Simulation summary

* zinc-blende SiC, Li(C), q = +1, 2 unpaired spins, Li relaxed into an interstitial-vacancy-like geometry: r2SCAN meta-GGA distance of the lithium atom from its nominal lattice position 1.62 Å